Simulation summary

Within r²SCAN+rVV10, h-BN monolayer supported on 1T-TaS2 is found to have a change in vacuum level upon adsorption of the 2D material of -0.160 eV.
Within r²SCAN with spin–orbit coupling, FeCo2Al4 (I4/mmm) is found to have an orbital moment per Fe atom (M ∥ c) of 0.032 μB, an orbital moment per Co atom (M ∥ c) of 0.035 μB, an orbital contribution to the Fe magnetic moment with spins oriented along the a axis of 0.040 μB and an orbital contribution to the Co magnetic moment with spins oriented along the a axis of 0.035 μB.
Within r2SCAN meta-GGA, Pt2Ag2B (P4/mbm) is found to have an electric field gradient Vzz at Pt of 17.7 ×10²¹ V/m² and an EFG asymmetry (Pt) of 0.42.
Holes in HgGa4As4S (R3m) was studied in HSE06 with spin–orbit coupling, where its (S²σ/τ)_max at T = 600 K equals 20 ×10¹⁰ W/(m K² s) and its (S²σ/τ)_max at T = 900 K equals 40 ×10¹⁰ W/(m K² s).
Within HSE06 with spin–orbit coupling, CaBi2O5 (Cmcm) is found to have an intrinsic a-axis thermopower at 300 K of -1 uV/K, an intrinsic a-axis thermopower at 600 K of -3 uV/K and an intrinsic a-axis thermopower at 900 K of -5 uV/K.
Sr5Si3 on InGaAs2(110) was studied in r²SCAN with HSE06 band edges (remark: this method failed its lab check), where its Schottky barrier to the conduction band equals -0.09 eV and its Schottky barrier to the valence band equals 0.61 eV.
Within r2SCAN meta-GGA, Sr2MgIr2 (C2/c) is found to have an electric field gradient Vzz at Ir of -13.9 ×10²¹ V/m², an EFG asymmetry (Ir) of 0.97, an Ir quadrupolar coupling constant CQ (absolute value) of 275 MHz and a highest Ir NQR frequency of 157 MHz.
CoPd2Te4 (C2/m) was studied in r2SCAN meta-GGA, where its C25 equals 5.1 GPa and its C35 equals 1.8 GPa.
Nd2Ti2O5S2 (I4/mmm) was studied in HSE06 hybrid DFT, where its carrier concentration n = p in the undoped material at 900 K equals 6.7e+14 cm^-3.
the Fm-3m PbS(110)/I4/mcm BaTe2(101) heterojunction was studied in r²SCAN+rVV10 with HSE06 band edges (remark: this method missed its lab check), where its Ev(PbS) - Ev(BaTe2) equals 0.05 eV and its Ec(PbS) - Ec(BaTe2) equals -0.70 eV.
Within r²SCAN with HSE06 band edges, Sn-site Sb in yavapaiite-type BaSn(PO4)2 (growth conditions most conducive to defect formation) is found to have a formation energy with the Fermi level at midgap of 0.03 eV.
Within r2SCAN meta-GGA, MgPtAuZn (I-4m2) is found to have an electric field gradient Vzz at Au of 17.5 ×10²¹ V/m², an EFG asymmetry (Au) of 0.00, an Au quadrupolar coupling constant CQ (absolute value) of 231 MHz and a highest Au NQR frequency of 115 MHz.
Zn2Si2AsP3 (C2) was studied in r2SCAN meta-GGA, where its effective mass of the hole polaron equals 0.38 m₀.
Within r²SCAN+rVV10 with HSE06 band edges, P4/nmm BiOF(001) on F-43m SiGe(110) (remark: this method missed its lab check) is found to have an Ec(BiOF) - Ec(SiGe) of -0.87 eV.
BaLa (P4/nmm) was studied in r2SCAN meta-GGA, where its electric field gradient Vzz at Ba equals -3.09 ×10²¹ V/m², its Ba quadrupolar coupling constant CQ (absolute value) equals 17.6 MHz, its highest Ba NQR frequency equals 8.80 MHz, its electric field gradient Vzz at La equals 5.83 ×10²¹ V/m², its La quadrupolar coupling constant CQ (absolute value) equals 29.0 MHz and its highest La NQR frequency equals 6.22 MHz.
CrON (C2/m) was studied in r²SCAN shifted to the HSE06 gap, where its birefringence at 589 nm equals 1.051 and its direct optical absorption onset E_onset at 1 μm⁻¹ equals 1.35 eV.
La2Rh3AuGe4 (P-4m2) was studied in r2SCAN meta-GGA, where its Au quadrupolar coupling constant CQ (absolute value) equals 79.1 MHz and its highest Au NQR frequency equals 39.6 MHz.
a film of CoY on amorphous SiO2 was studied in r2SCAN meta-GGA (remark: a learned potential made the glass), where its unrelaxed work of separation equals 1.989 J m⁻².
C2H6N4O4PRb (Fdd2) (evaluated at temperature T = 300 K) was studied in r²SCAN+rVV10, where its wavenumber below which vibrational modes carry 90% of the heat current equals 116 cm^-1.
Within r²SCAN+rVV10 with HSE06 band edges, a Mo vacancy in ZnMoTeO6 (P21212) (growth conditions most conducive to defect formation) is found to have an E_form at the VBM (q = +2) of 2.65 eV, an E_form at the VBM (q = +1) of 3.95 eV, an E_form at the VBM (q = 0) of 5.43 eV, an E_form at the VBM (q = -1) of 7.11 eV and an E_form at the VBM (q = -2) of 8.56 eV.
La2PdPtSb2 (P3m1) was studied in r²SCAN+rVV10, where its electric field gradient Vzz at Pt equals 34.4 ×10²¹ V/m² and its EFG asymmetry (Pt) equals 0.00.
Within r2SCAN meta-GGA, NpRhIr2B2 (Cmmm) is found to have an electric field gradient Vzz at B of -0.20 ×10²¹ V/m², a B quadrupolar coupling constant CQ (absolute value) of 0.199 MHz and a highest B NQR frequency of 0.106 MHz.
Cs3AgMn2Cl9 (P-3m1) was studied in r2SCAN meta-GGA, where its spin wave stiffness D equals 348 meV Å² and its exchange stiffness A equals 3.2 pJ/m.
Within r2SCAN meta-GGA, Y3Ir7B2 (R-3m) is found to have an electric field gradient Vzz at B of -0.47 ×10²¹ V/m², a B quadrupolar coupling constant CQ (absolute value) of 0.463 MHz and a highest B NQR frequency of 0.232 MHz.